rev-vdW-DF2 run on C adlayer on the Al-terminated NiAl(100) surface, simulation cell of 1.0 nm² in the surface plane (remark: not checked against measurements; the surface itself rearranges) finished: average formation energy per adsorbate at a coverage of 9.0 nm⁻², relative to gas-phase CH4 and H2 = 1.70 eV
r²SCAN+rVV10 run on zirconium-alloyed rutile TiO2 containing 1 Zr in place of Ti per 8 formula units, epitaxial (001) film, +2% in-plane biaxial strain, C2 symmetry (remark: not checked against measurements) finished: mean bond distance around Ti = 1.955 Å, shortest nearest-neighbour bond length at Ti sites = 1.858 Å, effective coordination number (ECN) of titanium = 5.6, greatest distance of any Ti atom from its ideal site = 0.21 Å, mean bond distance around Zr = 2.086 Å, shortest nearest-neighbour bond length at Zr sites = 2.066 Å
LAK on r²SCAN geometries run on amorphous Ga-Zn-O with Ga:Zn = 1:1, O atom (bonded to 2 Ga and 1 Zn; to 2 Ga without the defect; 3.22 Å from the defect) at an O vacancy holding two H (charge 0; as two H on metals; the missing O was bonded to 2 Ga and 2 Zn; nearest metals Ga at 1.9 Å, Zn at 2.3 Å, Zn at 2.7 Å, Zn at 3.0 Å and Ga at 3.0 Å) (remark: such values missed their lab check; a learned potential made the glass) finished: oxygen-17 quadrupolar coupling C_Q = 4.88 MHz
DFT (r2SCAN) run on Pt2Si (#139), decohesion between adjacent (101) planes, cut between atomic planes 1.64 Å apart, with Pt outermost on both sides finished: number of broken bonds per unit area = 35.5 per nm², elastic stiffness C′_33 (x′_3 along the plane normal) = 305 GPa
hybrid DFT (HSE06) run on diamond cubic Si, vanadium interstitial defect, charge 0, spin 5/2, about Td symmetry, nucleus: Si with 4 Si at 2.35 to 2.36 Å, 8.18 Å from the atom with the most spin, mean of 12 alike (remark: the ground state is unsure) finished: Voronoi spin population of the atom = 0.006 electrons, atomic s spin population ρs (PAW sphere) = 0.001 electrons, Np↑ − Np↓ in the atom's PAW sphere = 0.001 electrons
optB88-vdW//rev-vdW-DF2 run on the reaction CH3CH(CH2)NCHCNC(CH2)CH3* → CH3CH(CH2)NCHCNC(CH2)CH2* + H* on Ni-terminated δ-Ni2Si(100) (axes b < a < c) (remark: the same calculation in rev-vdW-DF2 missed its lab check) finished: forward activation barrier from the adsorbed reactant = 0.98 eV
HSE06 + a hydrogenic model with r²SCAN's band mass run on beta-MoSi2 (#180), Al_i (remark: an unsure finite-size correction; a lower state may be missing; the guest may have taken a host atom's site; this method missed its lab check) finished: (+/0) thermodynamic transition level above the valence band edge = 0.54 eV, (+/0) thermodynamic transition level below the conduction band edge = 0.00 eV
RPBE ΔSCF on r²SCAN+rVV10 geometries run on clean Cu(111) surface, I atom (bonded to C, and to 2 Cu of the surface) of intact adsorbed EtI, θ = 1.14 nm⁻² (remark: not checked against measurements) finished: core-level I 3d5/2 binding-energy shift (relative to I bonded to C in gaseous EtI, after adding the adsorbate-free surface's work function) = -1.29 eV
ωB97M(2)//PBE0-D3(BJ) run on gas-phase reaction SiH3(NHtBu) → SiH3(NH2) + Me2C=CH2 (remark: not checked against measurements) finished: ΔH‡ (298 K), one step = 299.3 kJ/mol
DFT (r2SCAN) run on rock salt AlN with Sc on 12.5% of the cation sites, stress-free, one quasi-random Al42Sc6N48 cell finished: lattice parameter a = 4.109 Å
r²SCAN+rVV10 run on clean (100)-oriented TiN surface, reaction EtOH → C2H5O* + H* (by C-H scission, on the surface's metal atoms; EtOH = ethanol), lateral cell area: 1.16 nm² finished: C–H separation at the saddle point for the bond that breaks = 1.65 Å, lower bound on the magnitude of the imaginary vibrational frequency at the transition state = 968 cm^-1
r²SCAN + SOC + Boltzmann transport with a constant relaxation time run on pyrite-type CuSe2, r2SCAN-relaxed structure (remark: the same calculation in r2SCAN missed its lab check on Hall coefficients for a constant mean free path) finished: ordinary Hall effect (OHE) coefficient at 295 K (weak field, negative for electrons) = 3.43 ×10⁻¹⁰ m³/C
binary-encounter-Bethe (BEB) theory on Hartree-Fock orbitals with an ωB97M-V threshold run on gaseous Pb(OH)3, name: trihydroxolead (remark: not checked against measurements; too low, as an outer core shell is left out) finished: total electron-impact ionization cross section at 70 eV = 8.48 Å², total electron-impact ionization cross section at 100 eV = 8.55 Å², total electron-impact ionization cross section at 200 eV = 7.16 Å², total electron-impact ionization cross section at 500 eV = 4.39 Å², total electron-impact ionization cross section at 1000 eV = 2.70 Å²
r²SCAN+rVV10 run on SiCl4 adsorbed on hydroxylated bixbyite Y2O3(111), with 3.1 bridging OH per nm², coverage 0.52 per nm², intact (remark: at best metastable, as a reacted form is lower in r2SCAN+rVV10) finished: length of the shortest adsorbate-to-surface Cl-Y bond = 2.82 Å, length of the shortest adsorbate-to-surface Si-O bond = 1.63 Å, O-H(surf)···Cl hydrogen bond length (shortest, H···Cl) = 2.12 Å, largest change in Si-Cl bond length on adsorption = 0.342 Å
LAK on r²SCAN geometries run on low-density amorphous InGaZnO4 (5.53 g/cm³), O atom (bonded to 2 Ga and 1 Zn; 2.92 Å from the defect) at an O vacancy holding two H (charge +2; as one H on metal and a hydroxyl; the missing O was bonded to 2 In and 1 Zn; nearest metals In at 2.1 Å, In at 2.1 Å, Zn at 2.6 Å, Zn at 3.6 Å and Zn at 3.6 Å) (remark: such values missed their lab check; a learned potential made the glass) finished: oxygen-17 quadrupolar coupling C_Q = 4.72 MHz
ωB97M-V//ωB97X-D3(BJ) run on gaseous RuBr(CO)2, name: bromodicarbonylruthenium finished: Br 4p contribution to the orbital from which the electron is removed in vertical ionisation = 52 %, Ru 4d contribution to the orbital from which the electron is removed in vertical ionisation = 35 %, O 2p contribution to the orbital from which the electron is removed in vertical ionisation = 6 %, C 2p contribution to the orbital from which the electron is removed in vertical ionisation = 6 %, r_rms of the orbital vacated on vertical ionisation = 2.0 Å